Computed values

Q: What does DFT-r2SCAN give for EuCu$_{2}$Sn$_{2}$ [#12]?
A: The total magnetic moment per atom is 0.0 Bohr magnetons per atom.

Task: estimate the DFT-r2SCAN result for a (0 0 1) slab of Cu$_{3}$Al [#59] (top layer 2 Cu, then CuAl).
Answer: vacuum work function 4.8 eV